Computed values

Compound	Symmetry	System	Method	Remark	Result
TiWO5	Pmm2	-	PBEsol	-	density of states within about 0.4 eV of the Fermi level 0.119 states/eV per atom
LaTiO3	P-1	neutral lanthanum monovacancy, calculated in a cell of 30 atoms	r2SCAN	doubtful: the average over energy may be far from the value at the Fermi level itself, and can even change the other way	density of states within about 0.4 eV of the Fermi level 0.158 states/eV per atom
TiV3C2Ge2	P3m1	germanium-site arsenic (6-fold site), substituted fraction x = 1/8	HSE06	-	density of states within about 0.4 eV of the Fermi level 0.355 states/eV per atom
La2AgAl7	P-4m2	-	HSE06	-	density of states within about 0.4 eV of the Fermi level 0.293 states/eV per atom
CaCu4P2	R-3m	copper-site cobalt (6-fold site), substituted fraction x = 1/16	LDA	-	density of states within about 0.4 eV of the Fermi level 0.312 states/eV per atom
Au5Ag	Cmmm	-	PBEsol	doubtful	density of states within about 0.4 eV of the Fermi level 0.269 states/eV per atom
Ba4CaAl5Sn	P-6m2	-	r2SCAN+SOC	-	density of states within about 0.4 eV of the Fermi level 0.341 states/eV per atom
Nb2GaN	P63/mmc	-	vdW-DF3-opt1	-	density of states within about 0.4 eV of the Fermi level 0.495 states/eV per atom
Ru2Rh3Co5	P3m1	ruthenium-site nickel (site 2 of 2), with 16.7% nickel	PBEsol	-	density of states within about 0.4 eV of the Fermi level 1.208 states/eV per atom; spin polarisation near the Fermi level -9.10 %; net spin moment of the cell 26.38 μB; largest spin moment on one atom 1.774 μB
Ta3Zr3GaBi2	P-62m	-	PBEsol	doubtful: the cell's symmetry or starting geometry may have kept it from a lower structure	density of states within about 0.4 eV of the Fermi level 0.936 states/eV per atom
TaRh2Zn	I4/mmm	zinc-site copper, substituted fraction x = 1/8	HSE06	-	density of states within about 0.4 eV of the Fermi level 0.238 states/eV per atom
CaPd6Bi	P4/mmm	calcium-site europium, substituted fraction x = 1/4	r2SCAN	-	density of states within about 0.4 eV of the Fermi level 0.608 states/eV per atom; spin polarisation near the Fermi level 27.45 %; net spin moment of the cell 6.621 μB; largest spin moment on one atom 6.290 μB
CaPtP	P-3m1	neutral Pt vacancy, 54-atom cell	r2SCAN	doubtful	density of states within about 0.4 eV of the Fermi level 0.477 states/eV per atom
ZrTe2	P63mc	-	rev-vdW-DF2	-	density of states within about 0.4 eV of the Fermi level 0.327 states/eV per atom
NbW4Mo	C2/m	tungsten-site zirconium (next to 2 Mo, 1 Nb and 5 W), substituted fraction x = 1/24	PBEsol	doubtful	density of states within about 0.4 eV of the Fermi level 0.472 states/eV per atom
Ba3RuCu2O9	P-3m1	neutral O vacancy (next to 2 Cu), 30-atom cell	HSE06	-	density of states within about 0.4 eV of the Fermi level 0.086 states/eV per atom; spin polarisation near the Fermi level 40.97 %; net spin moment of the cell 5.979 μB; largest spin moment on one atom 1.170 μB
La2TiZnBiAsO2	I2_12_12_1	-	HSE06	-	density of states within about 0.4 eV of the Fermi level 0.376 states/eV per atom
Zr4ZnPd17Ag2	I4mm	-	PBEsol	-	density of states within about 0.4 eV of the Fermi level 0.417 states/eV per atom
2H-NbSe2	P6_3/mmc	selenium-site antimony, substituted fraction x = 1/36	HSE06+D3(BJ)	doubtful: the cells may differ in a second way, such as a distortion that only some of them made, so their differences needn't come from the stated change	density of states within about 0.4 eV of the Fermi level 0.453 states/eV per atom
LaYMn4Si4	P4/mmm	manganese-site rhenium, substituted fraction x = 1/12	HSE06	-	density of states within about 0.4 eV of the Fermi level 0.286 states/eV per atom; spin polarisation near the Fermi level -14.93 %; net spin moment of the cell 43.69 μB; largest spin moment on one atom 4.164 μB
Sr3LaTaAl3O12	Amm2	aluminum-site tin (site 2 of 2), substituted fraction x = 1/6	TM	-	density of states within about 0.4 eV of the Fermi level 0.320 states/eV per atom
TaNb6	I4/mmm	neutral tantalum on the niobium site (site 2 of 3), calculated in a cell of 35 atoms	PBEsol	-	density of states within about 0.4 eV of the Fermi level 1.397 states/eV per atom
TaTi2SiC4	P3m1	Ge substituting for C (next to 3 Si and 1 Ta), 1 in 16	vdW-DF-cx	-	density of states within about 0.4 eV of the Fermi level 0.254 states/eV per atom
NpH2	Fm-3m	Ta substituting for Np, 1 in 16	PBEsol+SOC	not the ground state	density of states within about 0.4 eV of the Fermi level 1.336 states/eV per atom; net spin moment of the cell 50.09 μB; largest spin moment on one atom 3.173 μB; largest orbital moment on one atom, in size 2.852 μB
Nb4B2SnAs	P-6m2	-	HSEsol	-	density of states within about 0.4 eV of the Fermi level 0.275 states/eV per atom
MgTi2Pd9	P4/mmm	neutral Ti vacancy, 48-atom cell	PBEsol	-	density of states within about 0.4 eV of the Fermi level 0.750 states/eV per atom
BaPtBi	P-6m2	neutral H interstitial, 24-atom cell	r2SCAN+D3(BJ)-ATM+SOC	-	density of states within about 0.4 eV of the Fermi level 0.571 states/eV per atom
WPtAl	I-4m2	neutral W vacancy (next to 6 Al, 4 Pt and 2 W), 24-atom cell	r2SCAN	-	density of states within about 0.4 eV of the Fermi level 0.514 states/eV per atom
Ti2Pd9Ge	P4/mmm	-	HISS	-	density of states within about 0.4 eV of the Fermi level 0.179 states/eV per atom
MgLa2Zn3Ga4	C222	gallium-site tin (site 2 of 3), substituted fraction x = 1/12	PBEsol	-	density of states within about 0.4 eV of the Fermi level 0.324 states/eV per atom
AuInSn	P42/mmc	-	SCAN	-	density of states within about 0.4 eV of the Fermi level 0.302 states/eV per atom
Ti3Ru4Al	Pmmm	neutral Ti vacancy (14-fold site), 32-atom cell	HSE06	-	density of states within about 0.4 eV of the Fermi level 0.388 states/eV per atom